Within GGA-PBEsol, Ga$_2$AlPAs$_2$ (space group Cm) is found to have a VRH shear modulus G of 44.52 GPa, a Young's modulus E in the Hill approximation of 111.5 GPa, a ν$_H$ of 0.252, an empirically predicted hardness H$_V$ of 6.722 GPa and an isotropic aggregate V$_P$ of 5.532 km s⁻¹.
Within PET-OMAD-S (machine-learned potential), CdPbP2 (space group I-42d) is found to have a VRH shear modulus G of 23.68 GPa, a Young's modulus E in the Hill approximation of 62.12 GPa, a c$_{11}$ of 73.92 GPa, a c$_{12}$ of 44.57 GPa, a c$_{13}$ of 45.22 GPa and a c$_{33}$ of 76.32 GPa.
Within MACE-MPA-0+D3(BJ) (machine-learned potential), Ag2GaBO4 (space group I-4) is found to have a VRH shear modulus G of 29.31 GPa, a Young's modulus E in the Hill approximation of 81.89 GPa, a c$_{11}$ of 190.5 GPa, a c$_{12}$ of 120.5 GPa, a c$_{13}$ of 115.0 GPa and a c$_{33}$ of 138.3 GPa.
YZnAsS (space group R-3m) was studied in PET-OMAD-S+D3(BJ) (machine-learned potential), where its VRH shear modulus G equals 28.65 GPa, its Young's modulus E in the Hill approximation equals 76.40 GPa, its c$_{11}$ equals 115.2 GPa, its c$_{12}$ equals 66.15 GPa, its c$_{13}$ equals 53.27 GPa and its c$_{33}$ equals 113.7 GPa.